Computed values

optB88-vdW//rev-vdW-DF2 run on CO adsorbed on Rh(100) (remark: the same calculation in rev-vdW-DF2 missed its lab check) finished: adsorption energy E_ads (negative = bound) = -2.06 eV, ΔE_form with CH4, H2O and H2 gases as the energy reference = 0.57 eV
rev-vdW-DF2 run on RuCl4 adsorbed on Ru(0001) precovered with 5.9 Cl per nm², 1.02 nm² cell (remark: this method missed its lab check on clean surfaces; an adsorbed state may be short-lived) finished: adsorption energy E_ads (negative = bound) = -2.92 eV
RPBE-D3//r2SCAN+rVV10 run on acetic acid adsorbed on bare monoclinic ZrO2(001), coverage 0.93 per nm², intact (remark: the surface is metastable, as it has a lower form; a bond of the surface opens) finished: adsorption energy (negative if bound) = -1.76 eV
r2SCAN+rVV10//rev-vdW-DF2 run on CH3 adsorbed on Si-terminated CoSi2(111) precovered with 2.7 Me-amd per nm², 1.49 nm² cell, Me-amd: N,N'-dimethylacetamidinate (remark: the same calculation in rev-vdW-DF2 missed its lab check on clean surfaces; the layer has a lower arrangement that the search missed) finished: adsorption energy E_ads (negative = bound) = -2.24 eV